At the DFT (PBEsol) level, AuV3 in Pm-3m shows a computed electronic band gap of 0.00 eV. Experimentally, AuV3 (A15, Pm-3n) has a band gap of 0 eV (a metal, no gap).

At the r2SCAN meta-GGA level, RhPbO3 in P63/mmc shows a mean atomic volume of 13.4 Å^3/atom.